Relaxed structures from a DFT study of these cases:
- C on Si's site with added H near the interface of HfO2 on Si(001)
- C on Si's site near the interface of HfO2 on Si(001)

They can include metastable forms and reference structures, such as a clean host or a free molecule. Learned potentials proposed many of the starting structures, and made any amorphous part.

A periodic cell (CH5Hf39O90Si103, net moment 1 μB), relaxed in r2SCAN:
238
Lattice="10.8885 0 0 0 10.8885 0 -0.3885 -0.5417 31.6355" pbc="T T T"
O 1.315 9.342 0.165
O 1.181 4.15 0.288
Si 7.628 8.391 0.395
Si 0.151 10.479 0.402
Si 5.351 10.72 0.434
Si 2.397 3.078 0.556
Si 5.818 4.975 0.726
Si 10.855 5.192 0.656
Si 2.378 8.218 0.705
Si 7.429 3.178 0.754
Si 1.221 1.316 1.686
Si 9.314 9.486 1.709
Si 6.514 1.343 1.869
Si 9.288 4.033 1.935
Si 3.964 4.111 1.945
Si 6.679 6.799 1.901
Si 3.914 9.509 1.887
Si 1.121 6.749 1.988
Si 7.997 -0.014 3.132
Si 2.534 0.02 3.19
Si 10.71 2.607 3.156
Si 5.266 8.128 3.237
Si 10.611 8.158 3.226
Si 5.199 2.666 3.318
Si 2.569 5.444 3.292
Si 8.032 5.478 3.309
Si 1.141 9.531 4.546
Si 6.645 9.517 4.546
Si 9.338 1.315 4.562
Si 1.169 4.016 4.551
Si 6.615 4.079 4.607
Si 3.897 6.811 4.64
Si 3.846 1.316 4.659
Si 9.358 6.809 4.68
Si 5.267 -0.05 5.946
Si 7.996 2.702 5.939
Si 2.507 8.172 5.943
Si 10.678 -0.025 5.951
Si 2.491 2.696 5.988
Si 5.249 5.432 5.989
Si 10.734 5.398 5.953
Si 7.961 8.175 5.975
Si 1.123 1.339 7.343
Si 6.619 1.335 7.298
Si 3.878 4.055 7.336
Si 9.357 4.061 7.324
Si 1.187 6.774 7.32
Si 6.609 6.817 7.341
Si 3.89 9.492 7.321
Si 9.329 9.514 7.341
Si 2.523 -0.023 8.653
Si 7.967 -0.004 8.696
Si 5.253 2.68 8.671
Si 10.683 2.709 8.738
Si 2.528 5.416 8.709
Si 7.988 5.442 8.658
Si 5.231 8.144 8.73
Si 10.695 8.129 8.67
Si 3.858 1.326 10.033
Si 6.615 4.084 9.994
Si 9.338 6.786 10.05
Si 1.175 9.502 10.012
Si 9.285 1.367 10.094
Si 1.188 4.058 10.112
Si 3.885 6.748 10.097
Si 6.571 9.569 10.078
Si 10.724 0.001 11.362
Si 7.909 2.768 11.443
Si 5.228 5.316 11.429
Si 10.691 5.422 11.447
Si 2.523 8.149 11.393
Si 7.942 8.163 11.359
Si 5.197 0.041 11.467
Si 2.582 2.679 11.473
H 7.712 5.671 11.885
Si 9.314 9.542 12.636
Si 6.709 6.633 12.72
Si 1.191 1.308 12.801
Si 6.375 1.607 12.836
Si 9.342 4.053 12.831
Si 1.247 6.741 12.763
Si 3.874 9.466 12.795
Si 4.086 3.844 12.924
Si 7.898 0.129 13.832
Si 10.67 8.142 13.996
C 5.238 2.693 14.077
Si 2.695 5.339 14.124
Si 5.211 8.051 14.137
Si 2.596 0.011 14.187
Si -0.129 2.708 14.17
Si 7.941 5.273 14.281
Si 6.67 9.569 15.132
Si 9.233 1.325 15.319
Si 4.145 1.52 15.322
Si 6.336 3.786 15.383
Si 1.146 9.449 15.445
Si 1.287 4.081 15.524
Si 9.422 6.726 15.457
Si 3.921 6.7 15.66
Si 8.094 8.342 16.44
Si 10.319 10.596 16.555
Si 5.529 0.026 16.666
Si 7.593 2.282 16.706
Si 0.34 5.867 16.724
Si 1.98 7.623 16.66
Si 2.913 2.934 16.815
Si 5.096 5.104 17.072
O 9.178 9.47 17.194
O 6.666 1.043 17.337
O 6.924 7.69 17.323
O 3.948 3.988 17.637
H 8.164 3.055 17.841
O 4.86 9.987 17.857
O 10.565 0.42 18.02
O 2.326 2.11 18.095
H 2.152 8.03 18.072
O 0.027 5.426 18.246
O 5.808 5.634 18.451
Hf 5.968 8.009 19.046
Hf 9.232 10.223 19.301
Hf 1.003 1.383 19.42
O 7.72 8.974 19.4
O 3.91 7.881 19.545
O 1.659 10.272 19.525
Hf 3.669 10.017 19.646
O 10.595 2.836 19.754
O 8.602 6.142 19.834
O 8.099 0.899 19.862
O 4.331 1.067 19.933
O 5.997 2.988 20.025
Hf 10.139 4.85 19.967
Hf 3.968 3.175 20.201
O 10.114 8.732 20.303
Hf 6.847 4.933 20.396
O 2.491 4.554 20.462
O 5.495 9.714 20.544
O 8.522 3.765 20.638
Hf 6.26 0.887 20.749
O 6.524 7.091 20.698
O 10.496 0.371 20.768
O 2.104 1.983 21.021
O 4.829 5.051 21.015
Hf 3.341 6.613 21.115
Hf 8.391 7.828 21.151
Hf 9.224 2.001 21.363
O 0.367 5.276 21.542
Hf 0.87 9.577 21.461
O 1.534 7.642 21.567
O 2.96 10.07 21.602
O 7.61 9.903 21.873
O 7.325 1.928 22.166
O 4.062 2.882 22.231
Hf 1.68 3.805 22.267
O 4.441 7.667 22.293
O 9.157 6.348 22.407
O -0.21 2.821 22.54
O 6.914 4.953 22.463
O 5.254 0.455 22.613
Hf 3.211 0.86 22.714
Hf 5.699 9.12 22.742
O 10.197 8.739 22.85
O 3.057 5.434 22.916
Hf 0.178 6.767 22.995
O 1.091 -0.246 23.245
Hf 5.043 4.529 23.202
O 7.418 7.959 23.215
O 9.235 0.764 23.386
O 2.051 2.252 23.655
Hf 8.627 9.752 23.699
Hf 7.848 6.006 24
Hf 0.223 1.478 24.075
Hf 6.803 1.492 24.079
O 0.883 5.039 24.053
O 1.659 7.726 24.336
O 6.028 3.257 24.374
O 6.676 10.358 24.425
O 3.324 -0.258 24.466
O 5.739 5.992 24.501
O 4.983 8.586 24.736
O 9.952 6.655 24.83
Hf 2.638 5.984 24.94
O 3.682 4.229 25.084
O 8.56 4.423 25.203
Hf 1.676 9.578 25.251
O 0.265 2.859 25.53
O 5.135 1.348 25.571
O 8.872 9.617 25.69
O 0.748 0.403 25.784
O 8.008 1.515 25.753
Hf 10.53 4.804 25.76
O 7.666 7.049 25.822
Hf 4.806 10.279 25.874
Hf 5.69 7.256 26.089
Hf 4.382 2.988 26.415
O 1.427 5.657 26.539
O 3.676 6.83 26.482
Hf 9.427 7.774 26.559
O 0.364 8.712 26.718
Hf 7.807 3.289 26.836
O 3.074 9.492 26.769
O 5.944 4.181 26.893
O 6.24 9.197 27.038
Hf 8.025 -0.137 27.3
O 2.516 2.693 27.348
O 9.786 3.383 27.348
Hf 0.491 1.827 27.354
O 9.906 5.993 27.503
O 4.512 0.329 27.926
O 9.835 0.493 27.855
O 7.111 1.698 28.008
Hf 2.346 6.665 28.111
O 6.134 6.73 28.107
O 8.913 8.897 28.205
O 1.447 0.22 28.546
O 7.836 4.323 28.735
O 3.686 5.286 28.676
Hf -0.057 9.721 28.691
O 4.743 2.948 28.773
Hf 3.139 9.933 28.79
Hf 5.865 4.886 28.882
Hf 10.096 4.626 29.017
O 1.657 8.463 28.989
O 0.536 2.975 29.09
O 6.951 -0.448 29.181
Hf 2.51 3.621 29.164
O 1.21 5.368 29.178
O 4.395 8.449 29.24
Hf 6.376 8.477 29.174
Hf 5.653 1.163 29.273
O 7.485 7.367 30.504
O 10.214 10.24 30.515
O 4.44 -0.021 30.646
O 2.773 2.443 30.757
O 5.367 4.861 30.8
H 7.245 2.285 30.909
O 9.775 5.118 30.911
H 2.643 6.991 31.189
O 6.084 9.032 31.594

A periodic cell (CH5Hf39O90Si103, net moment 1 μB), relaxed in r2SCAN:
238
Lattice="10.8885 0 0 0 10.8885 0 -0.3885 -0.5417 31.6355" pbc="T T T"
O 1.359 9.379 0.157
O 1.211 4.174 0.279
Si 7.656 8.406 0.39
Si 0.175 10.496 0.397
Si 5.382 10.736 0.439
Si 2.419 3.092 0.551
Si -0.008 5.21 0.649
Si 7.466 3.201 0.735
Si 5.848 4.994 0.718
Si 2.414 8.244 0.69
Si 1.245 1.335 1.679
Si 9.345 9.501 1.701
Si 6.556 1.366 1.852
Si 9.319 4.05 1.93
Si 3.995 4.131 1.928
Si 6.71 6.817 1.896
Si 3.946 9.527 1.885
Si 1.154 6.773 1.966
Si 8.035 0.01 3.116
Si 2.567 0.043 3.179
Si 10.743 2.628 3.15
Si 5.301 8.15 3.232
Si 10.649 8.179 3.208
Si 5.242 2.695 3.293
Si 2.605 5.471 3.271
Si 8.068 5.498 3.298
Si 1.21 4.044 4.531
Si 6.683 9.546 4.53
Si 1.175 9.552 4.53
Si 3.892 1.35 4.626
Si 9.373 1.333 4.552
Si 6.652 4.1 4.593
Si 3.929 6.834 4.628
Si 9.399 6.832 4.657
Si 5.309 -0.004 5.918
Si 10.717 -0.004 5.936
Si 8.033 2.723 5.925
Si 10.777 5.429 5.929
Si 2.539 8.199 5.93
Si 8.006 8.201 5.947
Si 2.546 2.727 5.956
Si 5.29 5.459 5.969
Si 1.184 1.365 7.298
Si 6.657 1.364 7.295
Si 3.92 4.087 7.318
Si 9.404 4.088 7.289
Si 1.216 6.802 7.31
Si 6.653 6.848 7.31
Si 3.926 9.545 7.277
Si 9.365 9.534 7.323
Si 2.561 0.006 8.633
Si 8.036 5.469 8.62
Si 8.007 0.01 8.682
Si 5.292 2.72 8.665
Si 10.762 2.743 8.675
Si 2.576 5.453 8.688
Si 5.281 8.216 8.662
Si 10.724 8.159 8.667
Si 3.897 1.353 10.016
Si 9.394 1.379 10.008
Si 6.677 4.123 9.972
Si 3.94 6.845 10.011
Si 9.372 6.795 10.038
Si 1.215 9.529 10.002
Si 1.242 4.077 10.083
Si 6.615 9.574 10.072
Si 8.038 2.763 11.327
Si 5.297 5.469 11.333
Si -0.124 0.023 11.354
Si 10.743 5.435 11.412
Si 7.955 8.135 11.373
Si 2.57 8.179 11.37
Si 5.233 0.068 11.452
Si 2.623 2.704 11.462
Si 9.322 9.565 12.611
Si 6.505 1.646 12.707
Si 1.281 6.764 12.734
Si 1.206 1.352 12.807
Si 4.133 4.008 12.77
Si 9.371 4.086 12.788
Si 6.638 6.752 12.8
Si 3.89 9.512 12.791
H 6.38 3.884 13.017
C 5.718 3.219 13.596
Si 7.916 0.151 13.832
Si 10.675 8.147 13.946
Si 2.722 5.367 14.106
Si 5.219 8.095 14.132
Si 2.512 -0.05 14.19
Si -0.137 2.744 14.171
Si 7.999 5.376 14.226
Si 6.675 9.607 15.141
Si 9.233 1.345 15.335
Si 6.428 3.886 15.325
Si 9.477 6.761 15.413
Si 1.093 9.406 15.425
Si 1.319 4.09 15.509
Si 3.927 6.741 15.642
Si 3.788 1.115 15.765
Si 8.119 8.346 16.407
Si 10.317 10.602 16.563
Si 7.536 2.286 16.678
Si 0.351 5.865 16.72
Si 1.984 7.627 16.662
Si 5.529 -0.088 16.782
Si 2.872 2.953 16.913
Si 5.129 5.143 17.011
O 9.166 9.486 17.194
O 6.587 1.074 17.326
O 6.982 7.634 17.281
O 4.005 4.006 17.547
H 8.086 3.065 17.822
O 10.588 0.403 18.033
O 5.045 9.797 18.002
H 2.163 8.072 18.062
O 0.001 5.395 18.225
O 2.343 2.362 18.348
O 5.802 5.658 18.421
Hf 5.973 7.95 18.983
Hf 9.21 10.203 19.31
O 7.698 8.948 19.387
Hf 0.988 1.363 19.474
O 3.912 7.832 19.562
O 1.667 10.261 19.552
Hf 3.673 9.947 19.723
O 10.565 2.806 19.78
O 8.583 6.117 19.831
O 8.071 0.877 19.864
O 4.309 1.016 19.911
O 5.95 2.963 20.025
Hf 10.116 4.828 19.961
Hf 3.911 3.133 20.188
O 10.092 8.716 20.312
Hf 6.818 4.913 20.398
O 2.458 4.527 20.489
O 8.494 3.746 20.635
O 5.477 9.694 20.642
O 6.503 7.069 20.692
O 10.472 0.348 20.786
Hf 6.232 0.873 20.76
O 4.802 5.026 21.003
O 2.073 1.931 21.082
Hf 3.334 6.583 21.128
Hf 8.354 7.809 21.15
Hf 9.2 1.984 21.373
O 0.331 5.252 21.546
Hf 0.848 9.552 21.483
O 1.515 7.62 21.571
O 2.948 10.034 21.648
O 7.626 9.878 21.871
O 7.303 1.917 22.168
O 4.031 2.861 22.229
Hf 1.655 3.788 22.29
O 4.428 7.632 22.317
O 9.132 6.339 22.411
O 6.889 4.936 22.46
O 5.235 0.461 22.64
O -0.235 2.801 22.557
Hf 3.189 0.85 22.746
Hf 5.684 9.099 22.748
O 3.039 5.409 22.927
O 10.196 8.724 22.867
Hf 0.156 6.747 22.996
Hf 5.021 4.505 23.201
O 7.396 7.94 23.219
O 1.073 -0.259 23.262
O 9.209 0.75 23.398
O 2.031 2.24 23.689
Hf 8.615 9.733 23.702
Hf 7.826 5.989 24.001
Hf 0.199 1.46 24.091
Hf 6.788 1.471 24.081
O 0.865 5.023 24.056
O 1.644 7.711 24.342
O 6.006 3.237 24.373
O 6.667 10.336 24.424
O 3.3 -0.265 24.496
O 5.721 5.973 24.504
O 9.935 6.64 24.834
O 4.956 8.574 24.751
Hf 2.624 5.97 24.942
O 3.667 4.214 25.09
O 8.543 4.407 25.202
Hf 1.659 9.56 25.263
O 0.244 2.844 25.541
O 5.13 1.331 25.583
O 8.864 9.605 25.696
O 0.727 0.384 25.798
O 7.995 1.501 25.759
Hf 10.512 4.79 25.763
O 7.649 7.035 25.823
Hf 4.791 10.265 25.888
Hf 5.673 7.241 26.088
Hf 4.372 2.975 26.417
O 1.41 5.64 26.538
O 3.661 6.811 26.487
Hf 9.407 7.762 26.562
O 0.352 8.69 26.73
Hf 7.793 3.279 26.838
O 3.061 9.47 26.785
O 5.932 4.175 26.887
O 6.235 9.191 27.041
Hf 8.012 -0.14 27.299
Hf 0.477 1.815 27.363
O 2.502 2.683 27.351
O 9.769 3.371 27.354
O 9.89 5.981 27.504
O 4.494 0.323 27.933
O 9.822 0.481 27.863
O 7.099 1.697 28.011
Hf 2.32 6.653 28.107
O 6.119 6.728 28.109
O 8.897 8.884 28.211
O 1.435 0.209 28.552
O 7.822 4.322 28.735
O 3.667 5.284 28.685
Hf -0.069 9.709 28.691
O 4.731 2.948 28.768
Hf 3.128 9.918 28.797
Hf 5.851 4.883 28.873
Hf 10.077 4.617 29.018
O 1.649 8.449 28.996
O 0.521 2.966 29.097
O 6.944 -0.445 29.18
Hf 2.495 3.616 29.162
O 1.19 5.359 29.177
Hf 6.386 8.477 29.172
Hf 5.637 1.16 29.273
O 4.408 8.466 29.267
O 7.507 7.377 30.501
O 10.213 10.238 30.515
O 4.454 -0.004 30.662
O 2.783 2.437 30.75
O 5.38 4.88 30.795
H 7.29 2.314 30.893
O 9.776 5.123 30.913
H 2.679 7.019 31.174
O 6.113 9.047 31.599

A periodic cell (CH5Hf39O90Si103, net moment 1 μB), relaxed in r2SCAN:
238
Lattice="10.8885 0 0 0 10.8885 0 -0.3885 -0.5417 31.6355" pbc="T T T"
O 1.362 9.384 0.157
O 1.215 4.179 0.277
Si 7.658 8.409 0.389
Si 0.177 10.498 0.397
Si 5.385 10.739 0.44
Si 2.42 3.095 0.55
Si -0.006 5.213 0.647
Si 7.469 3.203 0.736
Si 5.851 4.995 0.717
Si 2.416 8.247 0.69
Si 1.246 1.338 1.678
Si 9.348 9.503 1.701
Si 6.557 1.37 1.854
Si 3.998 4.132 1.927
Si 9.322 4.053 1.93
Si 6.713 6.82 1.894
Si 3.949 9.529 1.884
Si 1.155 6.776 1.965
Si 8.038 0.015 3.115
Si 10.746 2.633 3.149
Si 2.569 0.046 3.178
Si 5.305 8.154 3.23
Si 10.651 8.182 3.208
Si 5.243 2.696 3.296
Si 2.609 5.475 3.268
Si 8.072 5.503 3.296
Si 9.376 1.338 4.55
Si 1.215 4.048 4.529
Si 1.178 9.556 4.529
Si 6.686 9.551 4.528
Si 3.892 1.35 4.63
Si 6.656 4.105 4.59
Si 3.933 6.839 4.625
Si 9.402 6.836 4.659
Si 5.311 -0.006 5.922
Si 10.721 0.001 5.933
Si 8.037 2.729 5.921
Si 10.785 5.433 5.928
Si 2.544 8.204 5.927
Si 8.009 8.21 5.946
Si 2.545 2.73 5.959
Si 5.295 5.464 5.965
Si 1.18 1.369 7.304
Si 6.66 1.371 7.289
Si 3.926 4.092 7.312
Si 9.411 4.091 7.285
Si 1.225 6.808 7.309
Si 6.654 6.858 7.306
Si 3.928 9.541 7.284
Si 9.369 9.543 7.321
Si 2.566 0.013 8.632
Si 8.05 5.484 8.604
Si 8.007 0.019 8.679
Si 5.297 2.727 8.66
Si 10.751 2.741 8.685
Si 2.584 5.455 8.685
Si 5.278 8.205 8.675
Si 10.733 8.169 8.661
Si 6.694 4.138 9.948
Si 3.902 1.362 10.013
Si 9.371 1.387 10.03
Si 3.95 6.817 10.037
Si 9.381 6.806 10.03
Si 1.222 9.537 10
Si 1.249 4.077 10.071
Si 6.612 9.586 10.063
Si 8.024 2.808 11.341
Si -0.12 0.033 11.353
Si 5.249 0.092 11.449
Si -0.126 5.447 11.393
Si 5.345 5.446 11.352
Si 2.58 8.186 11.368
Si 7.963 8.157 11.354
Si 2.638 2.722 11.459
Si 9.321 9.576 12.607
Si 6.495 1.699 12.718
Si 1.288 6.771 12.726
Si 1.212 1.367 12.801
Si 4.173 3.999 12.782
Si 9.397 4.102 12.766
Si 6.65 6.78 12.78
Si 3.902 9.524 12.782
Si 7.913 0.177 13.818
C 5.444 2.949 13.825
Si 10.646 8.121 13.931
Si 2.738 5.372 14.089
Si 5.221 8.103 14.127
Si 2.482 -0.078 14.174
Si -0.135 2.751 14.169
Si 7.98 5.365 14.155
H 4.788 2.261 14.403
Si 6.667 9.631 15.129
Si 9.232 1.351 15.335
Si 6.435 3.903 15.261
Si 9.445 6.737 15.401
Si 1.061 9.382 15.401
Si 1.332 4.094 15.495
Si 3.923 6.747 15.637
Si 3.588 0.947 15.95
Si 8.108 8.351 16.39
Si 10.313 10.599 16.556
Si 7.526 2.313 16.653
Si 0.339 5.858 16.707
Si 1.97 7.625 16.651
Si 5.511 -0.093 16.79
Si 2.855 2.948 16.933
Si 5.148 5.144 16.98
O 9.158 9.484 17.185
O 6.531 1.124 17.277
O 6.973 7.633 17.26
O 4.047 3.975 17.485
H 8.066 3.075 17.812
O 10.593 0.392 18.028
H 2.146 8.082 18.048
O 5.093 9.783 18.026
O -0.008 5.378 18.21
O 2.336 2.45 18.409
O 5.802 5.651 18.404
Hf 5.975 7.935 18.971
Hf 9.207 10.195 19.306
O 7.7 8.932 19.38
Hf 0.988 1.36 19.475
O 3.913 7.827 19.556
O 1.669 10.262 19.554
Hf 3.676 9.941 19.724
O 10.555 2.794 19.778
O 8.581 6.109 19.827
O 8.06 0.867 19.853
O 4.301 1.013 19.901
O 5.941 2.958 20.028
Hf 10.112 4.82 19.954
Hf 3.899 3.132 20.191
O 10.091 8.711 20.311
Hf 6.815 4.906 20.396
O 2.454 4.535 20.498
O 8.49 3.739 20.631
O 6.501 7.061 20.687
O 5.474 9.697 20.653
O 10.468 0.343 20.781
Hf 6.224 0.875 20.757
O 4.799 5.023 20.999
O 2.063 1.926 21.089
Hf 3.333 6.581 21.127
Hf 8.348 7.805 21.148
Hf 9.197 1.978 21.369
O 0.321 5.247 21.543
Hf 0.847 9.549 21.482
O 1.513 7.616 21.569
O 2.948 10.03 21.647
O 7.632 9.868 21.866
O 7.301 1.912 22.165
O 4.02 2.861 22.23
Hf 1.649 3.788 22.294
O 4.428 7.63 22.317
O 9.128 6.338 22.411
O 6.886 4.931 22.458
O 5.23 0.465 22.641
O -0.242 2.797 22.555
Hf 3.182 0.847 22.748
Hf 5.681 9.099 22.747
O 3.037 5.41 22.929
O 10.198 8.721 22.869
Hf 0.152 6.744 22.993
Hf 5.017 4.503 23.199
O 7.391 7.936 23.218
O 1.072 -0.259 23.259
O 9.206 0.745 23.396
O 2.026 2.239 23.692
Hf 8.614 9.728 23.7
Hf 7.822 5.985 23.999
Hf 0.193 1.457 24.09
Hf 6.785 1.468 24.079
O 0.862 5.02 24.053
O 1.641 7.709 24.341
O 5.999 3.232 24.37
O 6.665 10.333 24.419
O 3.296 -0.267 24.498
O 5.717 5.969 24.503
O 9.932 6.637 24.833
O 4.952 8.572 24.752
Hf 2.621 5.97 24.942
O 3.663 4.212 25.089
O 8.54 4.404 25.201
Hf 1.655 9.557 25.263
O 0.239 2.842 25.54
O 5.13 1.327 25.585
O 8.861 9.602 25.695
O 0.722 0.381 25.797
O 7.992 1.498 25.758
Hf 10.508 4.788 25.762
O 7.646 7.032 25.822
Hf 4.787 10.262 25.889
Hf 5.67 7.238 26.087
Hf 4.369 2.972 26.414
O 1.406 5.638 26.536
O 3.658 6.809 26.487
Hf 9.404 7.759 26.56
O 0.349 8.686 26.73
Hf 7.79 3.277 26.837
O 3.057 9.467 26.786
O 5.929 4.173 26.885
O 6.233 9.19 27.04
Hf 8.009 -0.141 27.297
O 2.499 2.681 27.349
Hf 0.474 1.813 27.362
O 9.766 3.369 27.354
O 9.886 5.978 27.503
O 4.49 0.321 27.933
O 9.819 0.479 27.862
O 7.097 1.696 28.01
Hf 2.315 6.651 28.105
O 6.116 6.727 28.108
O 8.893 8.882 28.21
O 1.432 0.206 28.551
O 7.819 4.321 28.734
O 3.663 5.284 28.685
Hf -0.073 9.707 28.69
O 4.729 2.947 28.766
Hf 3.124 9.916 28.797
Hf 5.847 4.882 28.871
Hf 10.074 4.615 29.017
O 1.646 8.447 28.996
O 0.519 2.963 29.096
O 6.942 -0.445 29.178
Hf 2.493 3.615 29.16
O 1.186 5.357 29.175
Hf 6.386 8.476 29.17
Hf 5.634 1.159 29.271
O 4.408 8.468 29.269
O 7.508 7.38 30.5
O 10.212 10.237 30.515
O 4.455 -0.002 30.664
O 2.783 2.438 30.748
O 5.381 4.879 30.794
H 7.294 2.315 30.895
O 9.775 5.124 30.912
H 2.681 7.022 31.174
O 6.115 9.05 31.6

A periodic cell (CH5Hf39O90Si103, charge +1), relaxed in r2SCAN:
238
Lattice="10.8885 0 0 0 10.8885 0 -0.3885 -0.5417 31.6355" pbc="T T T"
O 1.352 9.381 0.163
O 1.208 4.177 0.282
Si 7.652 8.41 0.392
Si 0.171 10.5 0.399
Si 5.375 10.736 0.436
Si 2.416 3.097 0.551
Si 10.877 5.213 0.647
Si 7.461 3.203 0.738
Si 5.844 4.996 0.72
Si 2.408 8.245 0.692
Si 1.242 1.339 1.68
Si 9.339 9.505 1.704
Si 6.545 1.369 1.852
Si 3.99 4.134 1.931
Si 9.315 4.054 1.929
Si 6.705 6.821 1.896
Si 3.94 9.529 1.885
Si 1.146 6.776 1.968
Si 8.027 0.017 3.114
Si 10.738 2.633 3.147
Si 2.561 0.046 3.178
Si 5.296 8.155 3.23
Si 10.642 8.184 3.208
Si 5.233 2.695 3.297
Si 2.6 5.475 3.269
Si 8.064 5.503 3.296
Si 9.367 1.339 4.546
Si 1.205 4.048 4.528
Si 1.169 9.557 4.528
Si 6.677 9.551 4.527
Si 3.881 1.348 4.633
Si 6.647 4.104 4.587
Si 3.924 6.839 4.624
Si 9.392 6.837 4.659
Si 5.301 -0.007 5.923
Si 10.71 0.002 5.93
Si 8.028 2.73 5.918
Si 10.776 5.433 5.926
Si 2.535 8.204 5.925
Si 7.999 8.21 5.945
Si 2.533 2.731 5.959
Si 5.286 5.464 5.962
Si 1.167 1.369 7.302
Si 6.652 1.373 7.284
Si 3.918 4.092 7.307
Si 9.401 4.091 7.282
Si 1.216 6.808 7.304
Si 6.645 6.856 7.303
Si 3.92 9.536 7.284
Si 9.358 9.545 7.317
Si 2.557 0.014 8.624
Si 8.041 5.484 8.602
Si 7.995 0.022 8.674
Si 5.287 2.728 8.654
Si 10.738 2.744 8.685
Si 2.575 5.455 8.679
Si 5.271 8.199 8.677
Si 10.722 8.168 8.654
Si 6.681 4.138 9.945
Si 3.894 1.363 10.005
Si 9.351 1.392 10.028
Si 3.944 6.806 10.038
Si 9.371 6.807 10.024
Si 1.212 9.537 9.986
Si 1.241 4.081 10.066
Si 6.606 9.585 10.059
Si -0.134 0.033 11.334
Si 8.008 2.818 11.345
Si 5.237 0.09 11.442
Si 2.63 2.722 11.45
Si 5.34 5.436 11.364
Si -0.135 5.451 11.388
Si 2.568 8.182 11.352
Si 7.958 8.158 11.352
Si 9.326 9.576 12.601
Si 6.484 1.689 12.724
Si 1.284 6.772 12.719
Si 1.188 1.376 12.777
Si 4.156 3.986 12.796
Si 9.386 4.111 12.76
Si 6.643 6.788 12.776
Si 3.903 9.506 12.761
Si 7.921 0.177 13.81
C 5.439 2.937 13.858
Si 10.666 8.141 13.934
Si 2.468 -0.075 14.128
Si 2.731 5.38 14.086
Si 7.98 5.386 14.146
Si 5.21 8.105 14.13
Si -0.153 2.754 14.157
H 4.757 2.24 14.466
Si 6.656 9.641 15.116
Si 9.225 1.357 15.334
Si 6.438 3.923 15.279
Si 9.436 6.764 15.408
Si 1.073 9.398 15.445
Si 1.296 4.117 15.474
Si 3.913 6.751 15.636
Si 3.666 1.033 15.78
Si 8.087 8.367 16.406
Si 10.299 -0.275 16.567
Si 7.532 2.33 16.659
Si 0.323 5.872 16.717
Si 1.971 7.622 16.673
Si 5.509 -0.086 16.777
Si 2.83 2.981 16.88
Si 5.132 5.16 16.986
O 6.497 1.155 17.246
O 9.146 9.494 17.182
O 6.94 7.65 17.256
O 4.016 3.984 17.449
H 8.074 3.067 17.83
O 10.582 0.395 18.035
O 5.034 9.813 17.993
H 2.156 8.064 18.072
O -0.01 5.375 18.212
O 2.317 2.313 18.271
O 5.78 5.655 18.408
Hf 5.966 7.941 18.997
Hf 9.212 10.194 19.319
O 7.704 8.931 19.373
Hf 0.993 1.358 19.481
O 1.668 10.255 19.549
O 3.91 7.828 19.557
Hf 3.671 9.942 19.74
O 8.069 0.871 19.846
O 10.571 2.8 19.776
O 8.583 6.103 19.824
O 4.325 1.006 19.906
O 5.969 2.956 20.03
Hf 10.118 4.82 19.967
Hf 3.942 3.119 20.245
O 10.097 8.705 20.314
Hf 6.829 4.897 20.416
O 2.475 4.511 20.483
O 5.488 9.672 20.631
O 8.507 3.737 20.651
O 6.507 7.053 20.689
O 10.475 0.342 20.782
Hf 6.245 0.844 20.77
O 4.814 5.012 21.021
O 2.092 1.928 21.074
Hf 3.338 6.573 21.136
Hf 8.358 7.801 21.152
Hf 9.205 1.972 21.382
O 0.344 5.251 21.54
Hf 0.85 9.543 21.49
O 1.525 7.614 21.571
O 2.954 10.024 21.651
O 7.638 9.876 21.857
O 7.306 1.898 22.171
O 4.055 2.841 22.256
Hf 1.654 3.786 22.294
O 4.434 7.625 22.316
O 9.142 6.335 22.405
O 6.903 4.926 22.47
O 5.235 0.433 22.64
O -0.231 2.797 22.553
Hf 3.187 0.831 22.767
Hf 5.69 9.09 22.759
O 3.044 5.4 22.928
O 10.209 8.722 22.869
Hf 0.164 6.744 23
Hf 5.033 4.504 23.223
O 7.407 7.938 23.21
O 1.086 -0.253 23.254
O 9.223 0.744 23.391
O 2.033 2.24 23.686
Hf 8.623 9.73 23.705
Hf 7.841 5.987 24.007
Hf 0.203 1.457 24.097
Hf 6.791 1.465 24.092
O 0.868 5.018 24.054
O 1.649 7.707 24.343
O 6.023 3.236 24.388
O 6.683 10.328 24.421
O 3.3 -0.273 24.507
O 5.734 5.975 24.505
O 9.939 6.637 24.832
O 4.964 8.574 24.752
Hf 2.628 5.966 24.948
O 3.679 4.213 25.092
O 8.551 4.405 25.203
Hf 1.66 9.549 25.28
O 0.253 2.842 25.544
O 5.132 1.324 25.579
O 8.88 9.604 25.695
O 0.729 0.378 25.797
O 8.006 1.498 25.756
Hf 10.518 4.786 25.767
O 7.656 7.039 25.82
Hf 4.791 10.26 25.9
Hf 5.68 7.24 26.094
Hf 4.379 2.97 26.423
O 1.415 5.639 26.54
O 3.666 6.811 26.486
Hf 9.414 7.758 26.567
O 0.361 8.68 26.74
Hf 7.797 3.279 26.839
O 3.064 9.466 26.794
O 5.936 4.176 26.891
O 6.24 9.189 27.041
Hf 8.02 -0.143 27.3
Hf 0.484 1.812 27.368
O 2.508 2.682 27.352
O 9.774 3.368 27.355
O 9.893 5.976 27.503
O 4.497 0.322 27.933
O 9.827 0.48 27.866
O 7.098 1.692 28.002
Hf 2.326 6.656 28.111
O 6.13 6.727 28.109
O 8.901 8.883 28.211
O 1.439 0.207 28.555
O 7.826 4.316 28.736
O 3.673 5.286 28.684
Hf -0.065 9.708 28.699
O 4.737 2.946 28.769
Hf 3.132 9.919 28.812
Hf 5.856 4.883 28.876
Hf 10.082 4.615 29.019
O 1.654 8.452 29.007
O 0.528 2.966 29.098
O 6.948 -0.446 29.18
Hf 2.501 3.619 29.162
O 1.195 5.361 29.177
Hf 6.39 8.476 29.173
Hf 5.643 1.159 29.272
O 4.412 8.46 29.263
O 7.507 7.378 30.505
O 10.21 10.243 30.519
O 4.445 -0.011 30.657
O 2.786 2.443 30.754
O 5.377 4.879 30.798
H 7.285 2.314 30.898
O 9.775 5.127 30.912
H 2.675 7.018 31.179
O 6.109 9.049 31.602
